DFT results

Q: What does r2SCAN+rVV10 give for one Al adatom on the Cu(111) surface biaxially compressed by 3% (remark: not checked against measurements)?
A: The lowest-barrier direction's hop activation energy is 0.042 eV.

Task: estimate the RPBE result for interstitial N transport along the Σ5 (310)[001] symmetric tilt grain boundary of CsCl-prototype RuAl (remark: not checked against measurements).
Answer: E_seg relative to the same defect in bulk RuAl (negative = bound) -0.73 eV

Task: estimate the rev-vdW-DF2 result for COOH on acac-precovered Ru(0001) (2.5 acac/nm²) (1.59 nm² cell, acac: acetylacetonate).
Answer: shortest adsorbate-to-substrate O–Ru bond distance 2.20 Å, shortest adsorbate-to-substrate C–Ru bond distance 2.03 Å, longest O-C bond length in the adsorbate 1.33 Å and adsorbate O–H bond length 1.00 Å

Q: What does PBEsol (partly with r2SCAN force constants) + T-matrix and Boltzmann transport give for Mn_Zn in ZnInGaO4 (R3m) (ordered model, charge +3, 2 unpaired electrons, no free-carrier scattering, 1e20 defects/cm³, averaged over directions) (remark: the same calculation in r2SCAN missed its lab check on dopants that give free carriers; the defect's scattering is probably a little low; leaves out scattering by the defect's spin or reorientation; the real, disordered material conducts heat much less well)?
A: The phonon thermal conductivity at 300 K with mean free paths limited to 20 nm by boundary scattering is 4.14 W/mK, the phonon thermal conductivity at 300 K with mean free paths limited to 100 nm by boundary scattering is 6.48 W/mK and the phonon thermal conductivity at 300 K with mean free paths limited to 1000 nm by boundary scattering is 10.6 W/mK.

Task: estimate the r²SCAN result for C on O's site next to Ga on Hf's site in HfZrO4 (Pc) (polar orthorhombic phase, Hf and Zr in alternate (001) planes, charge +3, at a 3-fold site of O, C1 symmetry, local vibrational mode: the 2nd highest of 4) (remark: its lab check passed, but had no case like this; the structure may be metastable in r2SCAN).
Answer: harmonic isotope shift ν(¹³C) − ν(¹²C) for substitution of the defect C atom -23.0 cm^-1 and harmonic wavenumber shift Δν for ¹⁸O-for-¹⁶O substitution at one oxygen atom 1.40 Å from the defect's carbon -9.5 cm^-1

Q: What does r²SCAN give for a Zn atom (bonded to 4 O; 2.89 Å from the defect) at interstitial H (charge -1; as H on metal; nearest metals Zn at 1.6 Å, Zn at 2.0 Å, Zn at 2.7 Å, Zn at 2.9 Å and Zn at 3.0 Å) in amorphous Ga-Zn-O with Ga:Zn = 1:2 (remark: such values missed their lab check; a learned potential made the glass; usually not the lowest form at this charge; includes a lasting rearrangement of the glass)?
A: The ⁶⁷Zn quadrupole coupling C_Q (eQV_zz/h) is 23.1 MHz and the electric-field-gradient (EFG) asymmetry η is 0.81.

Q: What does r²SCAN give for an O atom (bonded to 1 In and 3 Zn; 3.83 Å from the defect) at interstitial H (charge +1; as a hydroxyl; nearest metals Zn at 2.4 Å, In at 2.5 Å, Zn at 2.5 Å, In at 2.9 Å and Zn at 3.1 Å) in amorphous In-Zn oxide (In:Zn = 2:1) (remark: not checked against measurements; a learned potential made the glass; without the cell's charged background, about 0.2 eV higher per unit of positive charge; with the core hole its sign may differ)?
A: The initial-state ΔBE(O 1s) vs. the O mean in the defect-free film is -0.17 eV and the initial-state oxygen 1s core-electron binding energy minus that of the same atom without the defect is 0.27 eV.

Task: estimate the rev-vdW-DF2//r2SCAN+rVV10 result for the reaction Al(CH3COO)* + 2 F* → Al vacancy + AlF2(CH3COO)(g) at a top Al atom (originally bonded to 3 F and 3 O) on F-terminated α-Al2O3(0001) (10.2 F/nm²) (in a rebuilt form of the surface, 1.37 nm² cell) (remark: not checked against measurements; the surface has many rebuilt forms, and lower ones may exist).
Answer: desorption energy (E_des) of the etch product 4.89 eV

Q: What does RPBE//rev-vdW-DF2 give for the reaction CF3C(O)2CHC(CF3)O* → hfac* + O* on Rh(100) (hfac: hexafluoroacetylacetonate) (remark: not checked against measurements)?
A: The ΔrE for separately adsorbed species is -0.69 eV.

Task: estimate the optB88-vdW//rev-vdW-DF2 result for the reaction Ni(CH2CHCH2)(Cp)* → Ni(CH2CCH2)(Cp)* + H* on Si-terminated NiSi2(111) precovered with 5.2 CH2CHCH2 per nm² (1.15 nm² cell) (remark: the same calculation in rev-vdW-DF2 missed its lab check on clean surfaces' barriers; the surface itself rearranges; the layer rearranges into a lower form than its reference; the layer has a lower arrangement that the search missed; counts from the reactant's rearranged layer; the top may be too high, as its layer is in a higher form than the reactant's; the search may have missed a lower arrangement of the layer).
Answer: energy barrier for the surface reaction from the adsorbed initial state 2.60 eV

Q: What does r2SCAN+rVV10//rev-vdW-DF2 give for the reaction Pt(MeCp)(CH3)3(g) + (CH3)3CNH2(g) → Pt(s) + CH3C(CH2)NH2(g) + 5 C2H4(g) (remark: this method missed its lab check, putting depositions too far uphill)?
A: The ZPE-uncorrected reaction energy (electronic energies only) is 3.00 eV, the ΔrG at 200 °C, pi = 1 bar for every gas is -0.25 eV, the ΔrG at 300 °C, pi = 1 bar for every gas is -0.87 eV and the ΔrG at 400 °C, pi = 1 bar for every gas is -1.47 eV.

Q: What does r²SCAN give for Hf diffusing by the vacancy mechanism in IrO2 (P4_2/mnm) (on Ir's site, paired with a vacancy of Ir) (remark: a structure wasn't relaxed in its final electronic state)?
A: The hafnium Bader net charge in the minimum-energy state is 2.70 e, the magnetic moment of Hf in the lowest-energy state is 0 Bohr magnetons, the relaxation volume in the lowest-energy state is 0.1 Å3 and the d_min(Hf-O) in the lowest-energy configuration is 1.94 Å.